First-principles data

Q: What does HSE06 with spin–orbit coupling give for PbCaBa in Pnma?
A: The undoped carriers of each sign (300 K) is 1.3e+16 per cm³, the undoped carriers of each sign (600 K) is 1.5e+18 per cm³ and the undoped carriers of each sign (900 K) is 1.1e+19 per cm³.

Task: estimate the r2SCAN with spin–orbit coupling result for cuprostibite (Cu₂Sb) (remark: The undoped crystal's own electrons and holes change the coefficient by 10 μV/K or more up to 10²¹ per cm³ at 300 K, up to 10²¹ at 600 K and up to 10²¹ at 900 K, and the second set's often at heavier doping and lower temperature too. Those values hang on the overlap, and on giving electrons and holes the same relaxation time. r2SCAN can close a real gap).
Answer: undoped carriers of each sign (300 K) 7.2e+21 per cm³, undoped carriers of each sign (600 K) 7.2e+21 per cm³ and undoped carriers of each sign (900 K) 7.2e+21 per cm³

Q: What does HSE06 with spin–orbit coupling give for ScCuCaTe₂Se in Cmcm?
A: The undoped carriers of each sign (600 K) is 8.3e+15 per cm³ and the undoped carriers of each sign (900 K) is 2.7e+17 per cm³.

Q: What does r2SCAN with spin–orbit coupling give for AgKSe in P4/nmm (remark: The undoped crystal's own electrons and holes change the coefficient by 10 μV/K or more up to 10¹⁸ per cm³ at 900 K, and the second set's often at heavier doping and lower temperature too. Those values hang on the gap, and on giving electrons and holes the same relaxation time. r2SCAN usually makes a gap too narrow. HSE06 gives these bands a gap of 1.34 eV)?
A: The undoped carriers of each sign (600 K) is 5.6e+15 per cm³ and the undoped carriers of each sign (900 K) is 2e+17 per cm³.

Task: estimate the r2SCAN with spin–orbit coupling result for In2S5 in Cc.
Answer: undoped carriers of each sign (900 K) 1.6e+16 per cm³

Task: estimate the HSE06 with spin–orbit coupling result for Cd₄NaP₃ in R-3m.
Answer: undoped carriers of each sign (600 K) 1.9e+16 per cm³ and undoped carriers of each sign (900 K) 3.4e+17 per cm³

Q: What does r2SCAN with spin–orbit coupling give for Zn(NH3)2Se4 in P21 (remark: The undoped crystal's own electrons and holes change the coefficient by 10 μV/K or more up to 10¹⁸ per cm³ at 900 K, and the second set's often at heavier doping and lower temperature too. Those values hang on the gap, and on giving electrons and holes the same relaxation time. r2SCAN usually makes a gap too narrow. HSE06 gives these bands a gap of 1.80 eV)?
A: The undoped carriers of each sign (600 K) is 1.2e+15 per cm³ and the undoped carriers of each sign (900 K) is 1.4e+17 per cm³.

Task: estimate the HSE06 with spin–orbit coupling result for Mg3Si9B36C in R3m.
Answer: undoped carriers of each sign (900 K) 7.8e+15 per cm³

Q: What does HSE06 with spin–orbit coupling give for AgCuInGaTe4 in I-4?
A: The undoped carriers of each sign (600 K) is 1.3e+15 per cm³ and the undoped carriers of each sign (900 K) is 5.5e+16 per cm³.

Task: estimate the r2SCAN with spin–orbit coupling result for U₂Rb₂O₇ in P2₁/c.
Answer: undoped carriers of each sign (900 K) 3.2e+16 per cm³

Q: What does HSE06 with spin–orbit coupling give for BiSbS3 in Pnma?
A: The undoped carriers of each sign (900 K) is 4.5e+16 per cm³.

Task: estimate the r2SCAN with spin–orbit coupling result for SnZnAs₂ in R3m (remark: The undoped crystal's own electrons and holes change the coefficient by 10 μV/K or more up to 10¹⁹ per cm³ at 300 K, up to 10²⁰ at 600 K and up to 10²⁰ at 900 K, and the second set's often at heavier doping and lower temperature too. Those values, of which some even have their sign reversed, hang on the gap, and on giving electrons and holes the same relaxation time. r2SCAN usually makes a gap too narrow. HSE06 gives these bands a gap of 0.04 eV).
Answer: undoped carriers of each sign (300 K) 4.8e+18 per cm³, undoped carriers of each sign (600 K) 2.3e+19 per cm³ and undoped carriers of each sign (900 K) 5.4e+19 per cm³

Task: estimate the r2SCAN with spin–orbit coupling result for AlGaZnTe₃Se in P1.
Answer: undoped carriers of each sign (900 K) 5e+15 per cm³

Task: estimate the HSE06 with spin–orbit coupling result for Sb₂SeS₂ in Pnma.
Answer: undoped carriers of each sign (600 K) 3.4e+16 per cm³ and undoped carriers of each sign (900 K) 8.6e+17 per cm³

Task: estimate the r2SCAN with spin–orbit coupling result for CuAgS in Cmcm (remark: The undoped crystal's own electrons and holes change the coefficient by 10 μV/K or more up to 10¹⁹ per cm³ at 600 K and up to 10²⁰ at 900 K, and the second set's often at heavier doping and lower temperature too. Those values, of which some even have their sign reversed, hang on the gap, and on giving electrons and holes the same relaxation time. r2SCAN usually makes a gap too narrow. HSE06 gives these bands a gap of 1.03 eV).
Answer: undoped carriers of each sign (300 K) 9e+15 per cm³, undoped carriers of each sign (600 K) 1.5e+18 per cm³ and undoped carriers of each sign (900 K) 1.1e+19 per cm³

Task: estimate the HSE06 with spin–orbit coupling result for naldrettite (Pd₂Sb).
Answer: undoped carriers of each sign (300 K) 1e+21 per cm³, undoped carriers of each sign (600 K) 1.1e+21 per cm³ and undoped carriers of each sign (900 K) 1.2e+21 per cm³